First-principles data

Q: What does PBE0-D3(BJ) give for gaseous ZrCl(NMe2)3?
A: The R(Zr-Cl), central atom-ligand is 2.417 Å, the R(Zr-N), central atom-ligand is 2.021 Å, the IAO atomic charge at the Zr centre is 1.32 e and the atoms-in-molecules (AIM) charge of the central Zr atom is 2.36 e.

Task: estimate the ωB97X-D3(BJ) result for gaseous ZrCl3(OiPr) (name: trichloro(isopropoxo)zirconium).
Answer: Zr(center)–Cl(ligand) distance 2.342 Å, r(Zr-O) 1.862 Å, smallest ∠(Cl–Zr–Cl) 110 degrees, ∠(Cl–Zr–Cl)_max 111 degrees, narrowest Cl–Zr–O angle 108 degrees and widest Cl–Zr–O angle 109 degrees

Q: What does ωB97X-D3(BJ) give for the vapor-phase conversion of ZrCl4 and Al(CH3)3 into Zr(CH3)Cl3 and Al(CH3)2Cl by exchange of ligands?
A: The length of the first reactant's zirconium–chlorine bond undergoing reaction is 2.31 Å, the Mayer bond order in reactant 1 of the Zr–Cl bond involved in the reaction is 1.12, the Hirshfeld charge of Zr in the first reactant is 0.63 e, the separation between the Al and C atoms of the second reactant's reacting bond is 1.96 Å, the Mayer bond index for the Al-C bond that reacts in the second reactant is 1.05 and the charge on the aluminum centre in the second reactant by Hirshfeld partitioning is 0.59 e.

Q: What does ωB97X-D3(BJ) give for gaseous ZrCl4(PMe3) (name: tetrachloro(trimethylphosphine)zirconium)?
A: The Zr(center)–Cl(ligand) distance is 2.358 Å, the r(Zr-P) is 2.735 Å, the smallest ∠(Cl–Zr–Cl) is 99 degrees, the ∠(Cl–Zr–Cl)_max is 118 degrees, the narrowest Cl–Zr–P angle is 80 degrees and the widest Cl–Zr–P angle is 179 degrees.